Calculated properties

| crystal | space group | case | theory | ionization energy [eV] |
|---|---|---|---|---|
| (001)-oriented Cu2SrSiS4 surface | I-42m | terminated by half a plane of Cu, with 2 S beneath, from the bulk band edges | r2SCAN meta-GGA | 5.06 |